Simulation summary

With LAK on r2SCAN geometries, we obtain for bulk InAs (F-43m) in which 1.56% of the arsenic sites are occupied by antimony (impurity density 2.8×10²⁰ cm⁻³) (periodic array of neutral dopants, at the undoped r2SCAN+rVV10 lattice, no spin-orbit coupling) (remark: not checked against measurements) an Ω_cell × rms electron–dopant matrix element Mkk′ for k and k′ 0.45 Å⁻¹ apart at 1.25 eV from the band edge of 53 eV Å³.
Calculations on Zn2SnO4 (P4122) doped with 1.5×10^21 cm^-3 Zr on Sn sites (12.5% substitution) (periodic array of neutral dopants, at the undoped r2SCAN lattice, no spin-orbit coupling) with LAK on r2SCAN geometries (remark: not checked against measurements) yield an Ω_cell × rms electron–dopant matrix element Mkk′ for k and k′ 0.81 Å⁻¹ apart at 1.69 eV from the band edge of 45 eV Å³.
With DFT (r2SCAN), we obtain for hexagonal GaN (P63mc) in which In substitutes for 1.39% of the Ga (dopant concentration 6.1×10²⁰ cm⁻³) (periodic array of neutral dopants, at the undoped r2SCAN lattice, no spin-orbit coupling) (remark: not checked against measurements) an Ω_cell × rms electron–dopant matrix element Mkk′ for k and k′ 0.40 Å⁻¹ apart at 0.65 eV from the band edge of 42 eV Å³.
With TASK on r2SCAN geometries, we obtain for InGaZnO4 (space group R3m) doped with 1.4×10²¹ cm⁻³ Lu on 11.1% of the Zn sites (crystal with Ga and Zn in separate layers, periodic array of neutral dopants, at the undoped r2SCAN lattice, no spin-orbit coupling) (remark: not checked against measurements) an Ω_cell × rms electron–dopant matrix element Mkk′ for k and k′ 0.73 Å⁻¹ apart at 1.51 eV from the band edge of 8 eV Å³.
Calculations on Zn2SnO4 (P4122) with Sb on 3.12% of the Zn sites (7.7×10²⁰ cm⁻³) (periodic array of neutral dopants, site beside 4 O, at the undoped r2SCAN lattice, site symmetry 2, no spin-orbit coupling) with DFT (r2SCAN) (remark: not checked against measurements) yield an Ω_cell × rms electron–dopant matrix element Mkk′ for k and k′ 0.63 Å⁻¹ apart at 1.11 eV from the band edge of 200 eV Å³.
Calculations on R3m γ-InSe with 3.12% Si_In (Si concentration 5.3×10²⁰ cm⁻³) (bulk layered crystal, periodic array of neutral dopants, site beside 3 Se and 1 In (in its layer's upper half, along z), at the undoped r2SCAN+rVV10 lattice, site symmetry 3m, no spin-orbit coupling) with TASK on r2SCAN+rVV10 geometries (remark: not checked against measurements; another form is close in energy, and other methods may prefer it) yield an Ω_cell × rms electron–dopant matrix element Mkk′ for k and k′ 0.94 Å⁻¹ apart at 0.76 eV from the band edge of 12 eV Å³.
Calculations on 2H-WSe2 (P63/mmc) with S on 1% of the Se sites (3.2×10²⁰ cm⁻³) (bulk layered crystal, periodic array of neutral dopants, at the undoped r2SCAN+rVV10 lattice, no spin-orbit coupling) with LAK on r2SCAN+rVV10 geometries (remark: not checked against measurements) yield an Ω_cell × rms electron–dopant matrix element Mkk′ for k and k′ 0.76 Å⁻¹ apart at 0.01 eV from the band edge of 2 eV Å³.
Calculations on In-site-doped In2O3 (Ia-3) with [Mo]/([Mo] + [In]) = 1.56% (4.8×10²⁰ cm⁻³) (periodic array of neutral dopants, site beside 6 O, at the undoped r2SCAN lattice, site symmetry -3, no spin-orbit coupling) with LAK on r2SCAN geometries (remark: not checked against measurements; another form is close in energy, and other methods may prefer it; dopant states pin the Fermi level, so the carrier count is an estimate) yield an Ω_cell × rms electron–dopant matrix element Mkk′ for k and k′ 0.54 Å⁻¹ apart at 0.99 eV from the band edge of 60 eV Å³.
Calculations on arsenic-doped diamond (Fd-3m, 3.12% of C sites substituted, 5.5×10²¹ cm⁻³) (periodic array of neutral dopants, at the undoped r2SCAN lattice, no spin-orbit coupling) with HSE06 on r2SCAN geometries (remark: not checked against measurements) yield an Ω_cell × rms electron–dopant matrix element Mkk′ for k and k′ 1.25 Å⁻¹ apart at 0.34 eV from the band edge of 15 eV Å³.
Calculations on α-Ga2O3 (R-3c) with Sn on 6.25% of the Ga sites (2.6×10²¹ cm⁻³) (periodic array of neutral dopants, at the undoped r2SCAN lattice, no spin-orbit coupling) with DFT (r2SCAN) (remark: not checked against measurements) yield an Ω_cell × rms electron–dopant matrix element Mkk′ for k and k′ 0.86 Å⁻¹ apart at 1.91 eV from the band edge of 88 eV Å³.
Calculations on InGaZnO4 (space group R3m) doped with 1.4×10²¹ cm⁻³ Ta on 11.1% of the Zn sites (crystal with Ga and Zn in separate layers, periodic array of neutral dopants, at the undoped r2SCAN lattice, site symmetry m, no spin-orbit coupling) with TASK on r2SCAN geometries (remark: not checked against measurements; another form is close in energy, and other methods may prefer it) yield an Ω_cell × rms electron–dopant matrix element Mkk′ for k and k′ 0.73 Å⁻¹ apart at 1.51 eV from the band edge of 29 eV Å³.
Calculations on cubic SiC (3C, F-43m) with 6.25% of the silicon atoms replaced by vanadium (3.0×10²¹ cm⁻³) (periodic array of neutral dopants, at the undoped r2SCAN lattice, site symmetry -42m, no spin-orbit coupling) with TASK on r2SCAN geometries (remark: not checked against measurements; another form is close in energy, and other methods may prefer it) yield an Ω_cell × rms electron–dopant matrix element Mkk′ for k and k′ 1.44 Å⁻¹ apart at 0.00 eV from the band edge of 4 eV Å³.
Calculations on cubic SrTiO3 (Pm-3m) with Ce on 6.25% of the Ti sites (1.0×10²¹ cm⁻³) (periodic array of neutral dopants, at the undoped r2SCAN lattice, no spin-orbit coupling) with TASK on r2SCAN geometries (remark: not checked against measurements; forms that distort the whole host were lower) yield an Ω_cell × rms electron–dopant matrix element Mkk′ for k and k′ 0.80 Å⁻¹ apart at 0.09 eV from the band edge of 120 eV Å³.
With DFT (r2SCAN), we obtain for O-site-doped In2O3 (Ia-3) with [S]/([S] + [O]) = 1.04% (4.8×10²⁰ cm⁻³) (periodic array of neutral dopants, at the undoped r2SCAN lattice, no spin-orbit coupling) (remark: not checked against measurements) an Ω_cell × rms electron–dopant matrix element Mkk′ for k and k′ 0.54 Å⁻¹ apart at 0.99 eV from the band edge of 19 eV Å³.
With DFT (r2SCAN), we obtain for bulk InP (F-43m) in which 3.12% of the indium sites are occupied by yttrium (impurity density 6.1×10²⁰ cm⁻³) (periodic array of neutral dopants, at the undoped r2SCAN+rVV10 lattice, no spin-orbit coupling) (remark: not checked against measurements) an Ω_cell × rms electron–dopant matrix element Mkk′ for k and k′ 0.93 Å⁻¹ apart at 0.90 eV from the band edge of 86 eV Å³.
With DFT (r2SCAN), we obtain for Ti-doped β-Ga2O3 (C2/m, 1.67% of Ga sites substituted, 6.3×10²⁰ cm⁻³) (periodic array of neutral dopants, site beside 6 O, at the undoped r2SCAN lattice, no spin-orbit coupling) (remark: not checked against measurements; dopant states pin the Fermi level, so the carrier count is an estimate) an Ω_cell × rms electron–dopant matrix element Mkk′ for k and k′ 0.56 Å⁻¹ apart at 0.92 eV from the band edge of 34 eV Å³.
Calculations on hexagonal InN (P63mc) in which Te substitutes for 1.39% of the N (dopant concentration 4.5×10²⁰ cm⁻³) (periodic array of neutral dopants, at the undoped r2SCAN lattice, no spin-orbit coupling) with LAK on r2SCAN geometries (remark: not checked against measurements) yield an Ω_cell × rms electron–dopant matrix element Mkk′ for k and k′ 0.37 Å⁻¹ apart at 0.90 eV from the band edge of 43 eV Å³.
With DFT (r2SCAN), we obtain for tin-doped TiO2 in the anatase (I41/amd) structure (Sn on 1.56% of Ti sites, 4.6×10²⁰ Sn atoms per cm³) (periodic array of neutral dopants, at the undoped r2SCAN lattice, no spin-orbit coupling) (remark: not checked against measurements) an Ω_cell × rms electron–dopant matrix element Mkk′ for k and k′ 0.66 Å⁻¹ apart at 0.12 eV from the band edge of 61 eV Å³.
Calculations on 2H-MoTe2 (P63/mmc) with Se on 1% of the Te sites (2.6×10²⁰ cm⁻³) (bulk layered crystal, periodic array of neutral dopants, at the undoped r2SCAN+rVV10 lattice, no spin-orbit coupling) with LAK on r2SCAN+rVV10 geometries (remark: not checked against measurements) yield an Ω_cell × rms electron–dopant matrix element Mkk′ for k and k′ 0.71 Å⁻¹ apart at 0.00 eV from the band edge of 14 eV Å³.
Calculations on GaN (P63mc) with Al on 2.78% of the Ga sites (1.2×10²¹ cm⁻³) (periodic array of neutral dopants, at the undoped r2SCAN lattice, no spin-orbit coupling) with TASK on r2SCAN geometries (remark: not checked against measurements) yield an Ω_cell × rms electron–dopant matrix element Mkk′ for k and k′ 0.61 Å⁻¹ apart at 1.21 eV from the band edge of 21 eV Å³.
With HSE06 on r2SCAN geometries, we obtain for bulk InSb (F-43m) in which 3.12% of the indium sites are occupied by boron (impurity density 4.5×10²⁰ cm⁻³) (periodic array of neutral dopants, at the undoped r2SCAN+rVV10 lattice, no spin-orbit coupling) (remark: not checked against measurements) an Ω_cell × rms electron–dopant matrix element Mkk′ for k and k′ 0.83 Å⁻¹ apart at 0.74 eV from the band edge of 230 eV Å³.
Calculations on GaSb (F-43m) with Te on 6.25% of the Sb sites (1.1×10²¹ cm⁻³) (periodic array of neutral dopants, at the undoped r2SCAN+rVV10 lattice, no spin-orbit coupling) with TASK on r2SCAN geometries (remark: not checked against measurements) yield an Ω_cell × rms electron–dopant matrix element Mkk′ for k and k′ 1.03 Å⁻¹ apart at 0.17 eV from the band edge of 41 eV Å³.
Calculations on SnO2 (P42/mnm) with Se on 1.04% of the O sites (5.7×10²⁰ cm⁻³) (periodic array of neutral dopants, at the undoped r2SCAN lattice, site symmetry m, no spin-orbit coupling) with TASK on r2SCAN geometries (remark: not checked against measurements; another form is close in energy, and other methods may prefer it) yield an Ω_cell × rms electron–dopant matrix element Mkk′ for k and k′ 0.57 Å⁻¹ apart at 1.07 eV from the band edge of 40 eV Å³.
With TASK on r2SCAN geometries, we obtain for InGaZnO4 (space group R3m) doped with 1.4×10²¹ cm⁻³ La on 11.1% of the Ga sites (crystal with Ga and Zn in separate layers, periodic array of neutral dopants, at the undoped r2SCAN lattice, no spin-orbit coupling) (remark: not checked against measurements) an Ω_cell × rms electron–dopant matrix element Mkk′ for k and k′ 0.73 Å⁻¹ apart at 1.51 eV from the band edge of 60 eV Å³.
Calculations on tellurium-doped 2H-MoSe2 (P63/mmc) at a doping level of 6.7×10²⁰ atoms/cm³ (2.08% Se-site substitution) (bulk layered crystal, periodic array of neutral dopants, at the undoped r2SCAN+rVV10 lattice, no spin-orbit coupling) with TASK on r2SCAN+rVV10 geometries (remark: not checked against measurements) yield an Ω_cell × rms electron–dopant matrix element Mkk′ for k and k′ 0.63 Å⁻¹ apart at 0.01 eV from the band edge of 5 eV Å³.
Calculations on Te-doped 2H-WS2 (P63/mmc, 6.25% of S sites substituted, 2.3×10²¹ cm⁻³) (bulk layered crystal, periodic array of neutral dopants, at the undoped r2SCAN+rVV10 lattice, no spin-orbit coupling) with TASK on r2SCAN+rVV10 geometries (remark: not checked against measurements) yield an Ω_cell × rms electron–dopant matrix element Mkk′ for k and k′ 1.14 Å⁻¹ apart at 0.01 eV from the band edge of 14 eV Å³.
With LAK on r2SCAN geometries, we obtain for GaN (space group P63mc) doped with 2.7×10²¹ cm⁻³ In (6.25% of the Ga sublattice) (periodic array of neutral dopants, at the undoped r2SCAN lattice, no spin-orbit coupling) (remark: not checked against measurements) an Ω_cell × rms electron–dopant matrix element Mkk′ for k and k′ 0.61 Å⁻¹ apart at 1.21 eV from the band edge of 41 eV Å³.
Calculations on MgZnO2, Pmc2₁ phase, with 6.25% of Mg replaced by Mo (1.3 × 10^21 cm^-3) (ordered alloy, periodic array of neutral dopants, at the undoped r2SCAN lattice, site symmetry 1, no spin-orbit coupling) with DFT (r2SCAN) (remark: not checked against measurements; another form is close in energy, and other methods may prefer it) yield an Ω_cell × rms electron–dopant matrix element Mkk′ for k and k′ 0.74 Å⁻¹ apart at 1.26 eV from the band edge of 76 eV Å³.
Calculations on F-43m ZnSe with [Br_Se] = 1.4×10²¹ cm⁻³ (6.25% of Se sites) (periodic array of neutral dopants, at the undoped r2SCAN lattice, no spin-orbit coupling) with LAK on r2SCAN geometries (remark: not checked against measurements) yield an Ω_cell × rms electron–dopant matrix element Mkk′ for k and k′ 1.11 Å⁻¹ apart at 1.25 eV from the band edge of 28 eV Å³.
Calculations on cubic SrTiO3 (Pm-3m) with Si/(Si+Ti) = 6.25% (1.0×10²¹ cm⁻³) (periodic array of neutral dopants, at the undoped r2SCAN lattice, no spin-orbit coupling) with LAK on r2SCAN geometries (remark: not checked against measurements) yield an Ω_cell × rms electron–dopant matrix element Mkk′ for k and k′ 0.80 Å⁻¹ apart at 0.09 eV from the band edge of 44 eV Å³.
Calculations on selenium-doped 2H-WS2 (P63/mmc) at a doping level of 7.7×10²⁰ atoms/cm³ (2.08% S-site substitution) (bulk layered crystal, periodic array of neutral dopants, at the undoped r2SCAN+rVV10 lattice, no spin-orbit coupling) with TASK on r2SCAN+rVV10 geometries (remark: not checked against measurements) yield an Ω_cell × rms electron–dopant matrix element Mkk′ for k and k′ 0.66 Å⁻¹ apart at 0.00 eV from the band edge of 6 eV Å³.